{"compound": "bare Ru(10-10) slab", "system": "surface Ru atom (bonded to 10 Ru; 0.7 Å below the surface's top heavy atom; one of 8 alike)", "method": "RPBE ΔSCF on r2SCAN+rVV10 geometries", "ruthenium 3d5/2 electron binding energy below the Fermi level after calibration against a single experimental peak [eV]": 279.84, "Ru 3d5/2 core-level shift with respect to the substrate line [eV]": -0.15}